DFT results

Task: estimate the HSE06 on r²SCAN geometries result for BN in the cubic F-43m structure with 6.25% of the N atoms replaced by Si (5.3×10²¹ cm⁻³) (periodically repeated neutral impurity with -43m point symmetry, at the pure host's r2SCAN lattice constants, SOC not included) (remark: not checked against measurements; another form is close in energy, and other methods may prefer it; its carriers are neither clearly free nor bound; the valence band edge is ill-defined).
Answer: calculated first moment of the lowest majority-spin in-gap impurity band above the VBM 1.21 eV, calculated bottom of the lowest majority-spin impurity band in the gap, above the valence band edge 0.90 eV, calculated lowest spin-majority gap impurity band, upper edge above the VBM 1.90 eV, occupation of the lowest in-gap majority-spin impurity band 100 %, share on Si of the lowest majority-spin impurity band in the gap 27 % and projection onto Si's neighbours of the lowest-lying spin-majority in-gap impurity band 34 %